silver interstitial near the heterointerface of an amorphous Al₂O₃ film on amorphous InGa₃Zn₂O₈ (in a-InGa₃Zn₂O₈, 1.5 Å from interface 2, nearest neighbours 4 O (q = +3) and 3 O + 1 Zn (q = +1)) was studied in TASK (remark: one site in one model; shallow levels aren't counted; includes a wider rearrangement of the stack), where its stable charge q between the valence and conduction band edges of a-InGa₃Zn₂O₈ equals 1 e.